{"formula": "CoB₂S₄O₁₆", "sg": "P2₁/c", "xc": "r²SCAN+U", "electrons per atom (filled shells, O 2p)": 4.8, "band centre from the valence band top (filled shells, O 2p) [eV]": -3.66}